Simulation summary

the gas-phase protolysis Ti(CH3)Cl3 + HN(CH3)2 → Ti(N(CH3)2)(CH3)Cl2 + HCl
functional: ωB97X-D3(BJ)
distance between the newly bonded Ti and N atoms in the first product: 1.83 Å
MBO of the newly formed Ti–N bond in product 1: 1.17
net atomic charge of Ti in the first product by Hirshfeld partitioning: 0.47 e
d(H–Cl) of the new bond in the second product: 1.28 Å
H–Cl Mayer bond order in the second product (new bond): 0.99

O3 on H-terminated Ge(111), all top-layer Ge dangling bonds capped by H, intact molecule, surface coverage 0.80 nm^-2
functional: r2SCAN+rVV10
remark: at best metastable, as a reacted form is lower in r2SCAN+rVV10
net atoms-in-molecules (Bader) charge on the adsorbate: -0.77 e
vacuum energy level shift on adsorption: 0.48 eV
modulus of the adsorbate's Hirshfeld-projected spin magnetic moment: 0.96 μB

beta-gallium oxide, carbon–germanium defect pair (C_{O}–Ge_{Ga}), charge 0, spin 1/2, on the Ga site with 4 O at a mean 1.84 Å and the O site with 3 Ga at a mean 1.87 Å, about C1 symmetry, nucleus: O with 3 Ga at 1.85 to 1.94 Å, 2.96 Å from the atom with the most spin
functional: hybrid DFT (HSE06)
net p-electron spin within the atom's projector augmented-wave sphere: 0.021 electrons

hydroxylated anatase TiO2 (001) facet with 4.7 singly coordinated OH groups per nm², C atom (bonded to 3 H and N; one of 8 alike) of intact adsorbed Hf(NMe2)4, at a coverage of 0.78/nm²
functional: PBEsol ΔSCF on r2SCAN+rVV10 geometries
remark: its lab check passed, but had no case like this; the real surface's full reconstruction is left out; at best metastable, as a reacted form is lower
C 1s core ionization energy (relative to the vacuum level of the surface with no adsorbate, calibrated using one experimental peak): 290.79 eV

V_O defect in the interface region of Al2O3 on Si(001), 6.7 Å into the amorphous Al2O3 from interface 1, the upper (001) face of Si against Al2O3, total charge +1, reaction: H in the O vacancy → the vacancy + H on a nearby anion
functional: hybrid DFT (HSE06)
remark: one path at one site in one model; not checked against measurements
Ea (forward): 2.31 eV
activation energy for the reverse reaction, Ea,r: 0.35 eV
ΔE = E_final − E_initial: 1.96 eV

non-defective Si–O bond near the interface of amorphous SiO2 on the β-Ga2O3(-201) surface, 1.7 Å into the amorphous SiO2 from interface 1, total charge 0, reaction: Si-O + H2 → Si-H + H-O
functional: RPBE
remark: one path at one site in one model; the bonds that change differ from those named; an end point may not be fully relaxed; not checked against measurements
final-state energy relative to the isolated neutral site and gas-phase H2: 0.72 eV

polar orthorhombic (Pca21) HfO2 with Y on 6.25% of the cation sites and V on 6.25% of the cation sites, stress-free, one quasi-random Hf28Y2V2O64 cell, uniform polarization reversal with oxygen crossing the cation planes, through Pbcm
functional: HSE06 on r2SCAN+rVV10 geometries
remark: not checked against measurements
activation barrier for ferroelectric switching: 169.5 meV per formula unit

N vacancy decorated with 2 F atoms in the interfacial region of Si3N4 on the polar faces of GaN, GaN(000-1)/a-Si3N4, N face, interface 2, distance 1.4 Å into a-Si3N4
functional: hybrid DFT (HSE06)
remark: one site in one model; not checked against measurements
binding energy (positive if bound) relative to 2 separate atoms of interstitial F 4.7 Å into the amorphous Si3N4 (Fermi level at the VBM of GaN): 7.73 eV
binding energy (positive if bound) relative to 2 separate atoms of interstitial F 4.7 Å into the amorphous Si3N4 (Fermi level at mid-gap of GaN): 3.92 eV
binding energy (positive if bound) relative to 2 separate atoms of interstitial F 4.7 Å into the amorphous Si3N4 (Fermi level at the CBM of GaN): 1.68 eV

F-terminated m-HfO2(-111) (18.3 F nm⁻²), ligand transfer F* + Al(CH3)3 → CH3* + AlF(CH3)2, which hands CH3 to a top Hf atom (originally bonded to 5 F and 3 O; already with 2 CH3 in place of as many F), 1.31 nm² surface cell
functional: r2SCAN+rVV10
remark: not checked against measurements; the starting surface has a lower form; the surface is metastable, as it has a lower form
adsorption energy before reaction (negative if bound): -0.84 eV

a-In–Ga–Zn–O with cation ratio In:Ga:Zn = 5:1:6, In atom (bonded to 6 O; to 5 O without the defect; 3.56 Å from the defect) at an O vacancy with one H 2.5 Å away (charge -1; as H on metal; the missing O was bonded to 3 In; the metals nearest to the vacant site are In at 1.9 Å, In at 2.2 Å, In at 2.4 Å, In at 2.5 Å and Ga at 3.6 Å)
functional: LAK on r2SCAN geometries
remark: such values missed their lab check, which had only other elements; a learned potential made the glass; it may ionize in a larger cell; metals trap two of the electrons, and in HSE06 such forms are almost never as stable as charge +1; includes a lasting rearrangement of the glass
quadrupole coupling constant C_Q of ¹¹⁵In: -123 MHz

Ti at the position of one Al atom in amorphous Al2O3 between Ru(0001) electrodes, 2.3 Å from the outermost atomic plane of the electrode at interface 1, coordinated by 3 O and 2 Ru, 10.5×10¹³ cm⁻²
functional: hybrid DFT (HSE06)
remark: one site in one model; run without spin; a hybrid's energy for a metal is a doubtful reference; not checked against measurements
formation energy at the electrode's Fermi level (against hcp Ti and fcc Al): 0.07 eV

dimolybdenum carbide (space group Pbcn), V_Mo–Cl complex
functional: RPBE on rescaled r2SCAN geometries
remark: not checked against measurements; the lowest interstitial has a host atom off its site, which may take a high barrier to reach; in the undisturbed crystal it would dissolve less, bind to vacancies more strongly and perhaps move faster
log₁₀ cv for 50% Cl trapping at 100 °C (cv in vacancies per host atom): -53.0
log₁₀ cv for 50% Cl trapping at 400 °C (cv in vacancies per host atom): -29.5
log₁₀ cv for 50% Cl trapping at 800 °C (cv in vacancies per host atom): -18.6

an α-In2Se3-type monolayer of In2Se2Te (Se-In-Te-In-Se from the bottom), relaxed from a polar start, fourfold metal below and sixfold above
functional: DFT (r2SCAN)
remark: not checked against measurements; another form is lower than the polar one
unit-cell parameter: 4.131 Å
thickness between the outermost atomic planes: 7.07 Å
middle-anion height above the mean metal plane: 0.420 Å
out-of-plane 2D polarization (positive upward): -10.11 pC/m
step in the planar-averaged electrostatic potential, upper vacuum minus lower: -1.142 V

the intermediate in the aqueous cleavage of the Si-O bond of Si(OH)2-O in the ring Si(OH)2O(SiH2O) (a cluster model of strained SiO2) by HO2⁻ (keeping its O-O bond), 3 further explicit waters, etchant at 1 mol/L, associative path; at this point: adduct
functional: B3LYP-D4/C-PCM
Si–O distance to the leaving group: 1.735 Å

amorphous In-Zn oxide (In:Zn = 1:1), 10 O atoms (those within 4 Å of the defect) at an O vacancy holding one H (charge -1; as H on metal; the missing O was bonded to 1 In and 2 Zn; nearest metals Zn at 1.8 Å, In at 2.4 Å, Zn at 2.4 Å, In at 3.4 Å and Zn at 3.7 Å)
functional: DFT (r2SCAN)
remark: not checked against measurements; a learned potential made the glass; it may ionize in a larger cell; metals trap two of the electrons, and in HSE06 such forms are almost never as stable as charge +1; without the cell's charged background, about 0.2 eV higher per unit of positive charge
mean initial-state ΔEB(O 1s) relative to the same atoms with no defect: -0.03 eV

bare Ti(0001), ordered monolayer of the phosphonic acid C10H6F17O3P (R-PO(OH)2 → RPO3H* + ½ H2, R = 1H,1H,2H,2H-perfluorodecyl), 2.25 molecules per nm², 1 per cell
functional: r2SCAN+rVV10 on rev-vdW-DF2 geometries
remark: not checked against measurements; r2SCAN+rVV10's magnetism here may be an artefact; without spin, though the layer may be magnetic
reaction energy per molecule relative to the uncoated surface and gas-phase molecules (negative = favorable): -5.45 eV